Computed values

crystal	space group	case	functional	remark	drop in κ$_{lat}$ at T = 300 K [%]	thermal resistivity increment ΔW (300 K) [m K/kW]
3C-SiC	F$\bar{4}$3m	interstitial tantalum atom, defects of charge +3 at 1 × 10²⁰ cm⁻³, no scattering by free electrons or holes	HSE06 (partly with r2SCAN force constants) + T-matrix and Boltzmann transport	the same calculation in r2SCAN missed its lab check on dopants that give free carriers; the defect's scattering is probably a little low; may not be converged in the phonon mesh; from a small supercell, whose images affect the defect strongly; rough, as a distortion around the defect is nearly unstable	79	7.0